Simulation summary

intermetallic ZrNi₂Zn₃ [No. 191] / r2SCAN+rVV10 / density: 8.10 g/cm^3 / energy relative to competing phases: -15 meV per atom / E_coh per atom: 3.83 eV per atom / density of states at the Fermi level: 0.72 per eV per atom
ilmenite-type TiZnO₃ / r2SCAN+rVV10 / density: 5.24 g/cm^3 / energy relative to competing phases: -4 meV per atom / E_coh per atom: 5.74 eV per atom [measured: density = 5.12 g/cm³ (298 K)]
intermetallic Ta₂Ru [No. 139] / r²SCAN / density: 15.55 g/cm^3 / energy relative to competing phases: 15 meV per atom / E_coh per atom: 7.74 eV per atom / density of states at the Fermi level: 0.65 per eV per atom
intermetallic Ba₂Pd₃ [No. 64] / r²SCAN / density: 7.74 g/cm^3 / energy relative to competing phases: -2 meV per atom / E_coh per atom: 3.90 eV per atom / density of states at the Fermi level: 0.22 per eV per atom
TiTeS [No. 11] / r2SCAN+D4 / density: 4.66 g/cm^3 / energy relative to competing phases: 27 meV per atom / density of states at the Fermi level: 0.23 per eV per atom
Ce₃Te₄ (cerium telluride) [No. 220] / r²SCAN / density: 6.81 g/cm^3 / energy relative to competing phases: -6 meV per atom / E_coh per atom: 4.77 eV per atom / density of states at the Fermi level: 1.21 per eV per atom
GdCuW2O8 [P-1] / r2SCAN+U / density: 7.89 g/cm^3 / energy relative to competing phases: 23 meV per atom
LiBeAs [P4/nmm] / r2SCAN+rVV10 / density: 3.52 g/cm^3 / energy relative to competing phases: -113 meV per atom / E_coh per atom: 3.43 eV per atom [measured: density = 3.41 g/cm³ (ZrSiS type, single crystal)]